Computed values

Nb3V3CoRh in R3; DFT-LDA (remark: doubtful: it includes the strain energy of another functional's geometry); energy of mixing from Nb6CoRh and V6CoRh in the Pm-3 structure 40.60 meV/atom